Calculated properties

r2SCAN+rVV10 predicts that La6AuSe5 [C2/m] has an elastic constant C44 of 49.4 GPa, an elastic constant C55 of 50.7 GPa, an elastic constant C66 of 35.2 GPa, an elastic constant C15 of -21.2 GPa, an elastic constant C25 of 21.2 GPa and an elastic constant C35 of 0.5 GPa. r2SCAN predicts that Ca2Cu(PO4)2 [C2/m] has an elastic constant C11 of 160 GPa, an elastic constant C12 of 54.4 GPa, an elastic constant C13 of 49.7 GPa, an elastic constant C22 of 212 GPa, an elastic constant C23 of 34.4 GPa and an elastic constant C33 of 112 GPa. r2SCAN predicts that langasite-type La3Ga5GeO14 has an elastic constant C11 of 204 GPa, an elastic constant C12 of 118 GPa, an elastic constant C13 of 104 GPa, an elastic constant C33 of 270 GPa, an elastic constant C44 of 53.8 GPa and an elastic constant C14 of -13.5 GPa. r2SCAN predicts that Cr2B [I4/mcm] has an elastic constant C11 of 560 GPa, an elastic constant C12 of 180 GPa, an elastic constant C13 of 204 GPa, an elastic constant C33 of 530 GPa, an elastic constant C44 of 224 GPa and an elastic constant C66 of 231 GPa. r2SCAN predicts that Sc4CuAl3 [P4/mmm] has an elastic constant C11 of 127 GPa, an elastic constant C12 of 50.9 GPa, an elastic constant C13 of 76.6 GPa, an elastic constant C33 of 94.3 GPa, an elastic constant C44 of 83.9 GPa and an elastic constant C66 of 77.6 GPa. r2SCAN predicts that Tb3FeB7 [Cmcm] has an elastic constant C44 of 153 GPa, an elastic constant C55 of 160 GPa and an elastic constant C66 of 156 GPa. r2SCAN predicts that Sm2US5 [Pnma] has an elastic constant C44 of 45.7 GPa, an elastic constant C55 of 43.2 GPa and an elastic constant C66 of 42.1 GPa. r2SCAN predicts that Cu2ZrSeS2 [C2/m] has an elastic constant C11 of 128 GPa, an elastic constant C12 of 43.5 GPa, an elastic constant C13 of 43.9 GPa, an elastic constant C22 of 127 GPa, an elastic constant C23 of 40.7 GPa and an elastic constant C33 of 81.3 GPa. r2SCAN gives LaNi2ZnAl4 [Immm] an elastic constant C44 of 45.0 GPa, an elastic constant C55 of 59.5 GPa and an elastic constant C66 of 85.9 GPa. r2SCAN predicts that La4NiAu [P2_1/m] has an elastic constant C11 of 53.0 GPa, an elastic constant C12 of 22.1 GPa, an elastic constant C13 of 33.8 GPa, an elastic constant C22 of 49.9 GPa, an elastic constant C23 of 24.0 GPa and an elastic constant C33 of 80.9 GPa. r2SCAN+rVV10 predicts that MnSeF [P3m1] has an elastic constant C11 of 99.8 GPa, an elastic constant C12 of 53.7 GPa, an elastic constant C13 of 18.1 GPa, an elastic constant C33 of 32.9 GPa, an elastic constant C44 of 6.4 GPa and an elastic constant C14 of -1.1 GPa. r2SCAN predicts that HfTi2Zn3 [P4/mmm] has an elastic constant C11 of 148 GPa, an elastic constant C12 of 103 GPa, an elastic constant C13 of 104 GPa, an elastic constant C33 of 154 GPa, an elastic constant C44 of 98.7 GPa and an elastic constant C66 of 104 GPa. r2SCAN predicts that Rh5Sn7 [I4mm] has an elastic constant C11 of 214 GPa, an elastic constant C12 of 104 GPa, an elastic constant C13 of 87.3 GPa, an elastic constant C33 of 207 GPa, an elastic constant C44 of 53.8 GPa and an elastic constant C66 of 81.5 GPa. r2SCAN+rVV10 gives Ba3Se4I2 [C2/c] an elastic constant C44 of 11.6 GPa, an elastic constant C55 of 17.7 GPa, an elastic constant C66 of 13.5 GPa, an elastic constant C15 of 3.1 GPa, an elastic constant C25 of 0.9 GPa and an elastic constant C35 of -0.6 GPa. r2SCAN predicts that Cu2InAlSe4 [I-42m] has an elastic constant C11 of 89.4 GPa, an elastic constant C12 of 58.1 GPa, an elastic constant C13 of 54.9 GPa, an elastic constant C33 of 87.8 GPa, an elastic constant C44 of 36.8 GPa and an elastic constant C66 of 39.5 GPa. r2SCAN predicts that Ba2Cu2AlF11 [P3_2] has an elastic constant C11 of 104 GPa, an elastic constant C12 of 47.6 GPa, an elastic constant C13 of 46.9 GPa, an elastic constant C33 of 77.4 GPa, an elastic constant C44 of 27.1 GPa and an elastic constant C14 of -2.2 GPa. r2SCAN predicts that ε-Ag3Sn has an elastic constant C11 of 131 GPa, an elastic constant C12 of 73.7 GPa, an elastic constant C13 of 72.6 GPa, an elastic constant C22 of 124 GPa, an elastic constant C23 of 71.2 GPa and an elastic constant C33 of 118 GPa. r2SCAN predicts that YCo2Zn10 [Fmmm] has an elastic constant C11 of 194 GPa, an elastic constant C12 of 67.8 GPa, an elastic constant C13 of 64.9 GPa, an elastic constant C22 of 166 GPa, an elastic constant C23 of 83.1 GPa and an elastic constant C33 of 160 GPa. r2SCAN gives NbV2Rh [Ama2] an elastic constant C44 of 140 GPa, an elastic constant C55 of 81.7 GPa and an elastic constant C66 of 82.7 GPa. r2SCAN gives MgF2 [Pbcn] an elastic constant C11 of 137 GPa, an elastic constant C12 of 82.5 GPa, an elastic constant C13 of 74.7 GPa, an elastic constant C22 of 166 GPa, an elastic constant C23 of 59.3 GPa and an elastic constant C33 of 180 GPa. r2SCAN gives Ba8RhPt2Au [P2/m] an elastic constant C11 of 31.6 GPa, an elastic constant C12 of 15.6 GPa, an elastic constant C13 of 18.6 GPa, an elastic constant C22 of 37.6 GPa, an elastic constant C23 of 18.2 GPa and an elastic constant C33 of 32.1 GPa. r2SCAN gives LaMg4Rh [Pmma] an elastic constant C11 of 54.3 GPa, an elastic constant C12 of 46.7 GPa, an elastic constant C13 of 34.1 GPa, an elastic constant C22 of 64.1 GPa, an elastic constant C23 of 34.1 GPa and an elastic constant C33 of 86.8 GPa. r2SCAN gives Bi4MgO8 [P-1] an elastic constant C44 of 36.2 GPa, an elastic constant C55 of 39.6 GPa, an elastic constant C66 of 56.2 GPa, an elastic constant C14 of -11.6 GPa, an elastic constant C15 of 16.5 GPa and an elastic constant C16 of -20.4 GPa. r2SCAN predicts that MgAg4Zn4 [I4/mmm] has an elastic constant C11 of 139 GPa, an elastic constant C12 of 57.4 GPa, an elastic constant C13 of 89.1 GPa, an elastic constant C33 of 97.1 GPa, an elastic constant C44 of 51.4 GPa and an elastic constant C66 of 14.3 GPa. r2SCAN+rVV10 predicts that CdS [I4/m] (remark: elastically unstable) has an elastic constant C11 of 66.0 GPa, an elastic constant C12 of 51.8 GPa, an elastic constant C13 of 32.8 GPa, an elastic constant C33 of 53.7 GPa, an elastic constant C44 of 8.5 GPa and an elastic constant C66 of 0.7 GPa. r2SCAN predicts that Sc4GaTe3 [P2/c] has an elastic constant C44 of 46.0 GPa, an elastic constant C55 of 49.0 GPa, an elastic constant C66 of 38.2 GPa, an elastic constant C15 of -13.6 GPa, an elastic constant C25 of 10.8 GPa and an elastic constant C35 of -0.8 GPa. r2SCAN+rVV10 predicts that Bi3AsTe2 [C2/c] has an elastic constant C44 of 31.3 GPa, an elastic constant C55 of 33.1 GPa, an elastic constant C66 of 18.1 GPa, an elastic constant C15 of -15.8 GPa, an elastic constant C25 of 16.7 GPa and an elastic constant C35 of -8.7 GPa. r2SCAN+rVV10 gives AgBi3Se5 [C2/m] an elastic constant C46 of -1.1 GPa. r2SCAN gives Ti3Ni2In3 [P-62m] an elastic constant C11 of 206 GPa, an elastic constant C12 of 77.8 GPa, an elastic constant C13 of 88.7 GPa, an elastic constant C33 of 185 GPa and an elastic constant C44 of 70.7 GPa. r2SCAN gives V2GaAl2 [C2/c] an elastic constant C44 of 28.9 GPa, an elastic constant C55 of 84.3 GPa, an elastic constant C66 of 57.8 GPa, an elastic constant C15 of -16.7 GPa, an elastic constant C25 of 2.8 GPa and an elastic constant C35 of 15.3 GPa. r2SCAN gives TiTa5Mn4 [P4/mmm] an elastic constant C11 of 450 GPa, an elastic constant C12 of 117 GPa, an elastic constant C13 of 133 GPa, an elastic constant C33 of 365 GPa, an elastic constant C44 of 97.6 GPa and an elastic constant C66 of 83.2 GPa. r2SCAN predicts that Ca4PdAg3 [Pmm2] has an elastic constant C44 of 23.5 GPa, an elastic constant C55 of 16.1 GPa and an elastic constant C66 of 24.1 GPa.